Calculated properties

rev-vdW-DF2 gives NH3(a) → NH2(a) + H(a) on the Mo(321) surface with a preadsorbed carbon density of 9.0 atoms/nm² (periodic surface cell of 1.11 square nanometres) (remark: this method missed its lab check on clean surfaces' barriers; the surface itself rearranges; the layer rearranges into a higher form than its reference, and a lower one may exist; the search may have missed a lower arrangement of the layer; may include a further rebuilding of the surface) an E_TS − E(separately adsorbed products) of 1.54 eV. hybrid DFT (HSE06) gives oxygen vacancy with incorporated chlorine near the interface between amorphous Al2O3 and the amorphous InGaZnO4 beneath it (in the amorphous InGaZnO4, 2.4 Å away from interface 1) (remark: one site in one model; a nearby site is lower; a lower state of another sort isn't counted; a lower structure may be missing; not checked against measurements) a defect passivation energy, Cl2 molecule reference, mid-gap Fermi level of amorphous InGaZnO4 (negative = energy released) of -0.94 eV and a reaction energy of passivation by HCl with release of 1/2 H2, Fermi level at midgap of amorphous InGaZnO4 (negative = exothermic) of 0.04 eV. rev-vdW-DF2 predicts that the band of the Si-O stretch of OH bonded to Si (mixed with the motion of the slab's own bonds; the lower in wavenumber of 2 such; one mode per cell) at the reacting site after the step O-H* + SiMe2(NMe2)2 → O-SiMe2(NMe2)* + HNMe2 on hydroxylated (101) face of α-cristobalite SiO2 with 4.9 OH nm⁻² present as single silanols (slab model with a cell area of 1.6 nm²) (remark: such values missed their lab check in r2SCAN+rVV10; the product may have lower forms) has a band position (harmonic approximation) of 878 cm-1. RPBE//r²SCAN+rVV10 gives the reaction Zr* + 4 F* + 2 Sn(acac)2(g) → ZrF2(acac)2(g) + 2 SnF(acac)(g) at the added Zr atom (originally bonded to 6 F) on β-ZrF4(100) with one ZrF4 adunit (in-plane supercell area: 1.54 nm2) (remark: r2SCAN+rVV10 missed its lab check on which materials etch) an energy of the overall reaction per atom removed of -1.03 eV.